Computed values

DFT-PBEsol predicts that tetragonal PbO2 (I41/amd) has a density of states N(E) averaged over approximately EF ± 0.2 eV of 0.527 states/eV per atom.

DFT-r2SCAN gives rhombohedral Ti2Te3 (R-3) (+3% biaxial strain parallel to (10-10), zero out-of-plane strain) a density of states N(E) averaged over approximately EF ± 0.2 eV of 0.776 states/eV per atom, a strain energy of 17.36 meV/atom and a mean in-plane stress σ∥ (positive = tensile) of 3.350 GPa.

DFT-PBEsol predicts that tetragonal CuFeSb (P4/nmm) has a density of states N(E) averaged over approximately EF ± 0.2 eV of 0.539 states/eV per atom, a near-EF spin polarization of -15.68 %, a polycrystalline shear modulus in the Voigt-Reuss-Hill approximation of 49.16 GPa, a Young's modulus (Voigt–Reuss–Hill average) of 129.1 GPa, a C11 of 166.1 GPa and a C12 of 100.3 GPa.

DFT-PBEsol predicts that tetragonal EuPtGe3 (I4mm) (remark: doubtful: the average over energy may be far from the value at the Fermi level itself, and can even change the other way) has a density of states N(E) averaged over approximately EF ± 0.2 eV of 0.788 states/eV per atom and a near-EF spin polarization of 59.08 %.

AM05 predicts that InAl3N3As (Cm) has a density of states N(E) averaged over approximately EF ± 0.2 eV of 0.178 states/eV per atom.

HISS predicts that tetragonal MoCo3Pt2Ni2 (P-4m2) (P = 4 GPa) has a density of states N(E) averaged over approximately EF ± 0.2 eV of 0.369 states/eV per atom, a near-EF spin polarization of -0.14 % and a largest atomic spin magnetic moment of 2.254 Bohr magnetons.

WC gives tetragonal HfIr5Al4 (P4/mmm) (ε_[001] = +2.25%, uniaxial) a density of states N(E) averaged over approximately EF ± 0.2 eV of 0.222 states/eV per atom.

PBEsol+D3(BJ) predicts that AuZn2Ga (P4/mmm) has a density of states N(E) averaged over approximately EF ± 0.2 eV of 0.250 states/eV per atom and an avg. Fermi velocity vF of 10.52 10⁵ m/s.

DFT-HSE06 gives tetragonal Ta8In (I4/mmm) a density of states N(E) averaged over approximately EF ± 0.2 eV of 0.774 states/eV per atom.

optPBE-vdW predicts that Ta3VCo2 (Fmm2) (+1.5% uniaxial strain along [001]) has a density of states N(E) averaged over approximately EF ± 0.2 eV of 0.958 states/eV per atom, a strain energy of 1.800 meV/atom and a σ (uniaxial, tension positive) of 2.553 GPa.

DFT-r2SCAN gives SrAg2GeSi (I4mm) a density of states N(E) averaged over approximately EF ± 0.2 eV of 0.288 states/eV per atom.

DFT-PBEsol gives orthorhombic In2Al2PAs3 (Cmmm) (P = 8 GPa) a density of states N(E) averaged over approximately EF ± 0.2 eV of 0.430 states/eV per atom.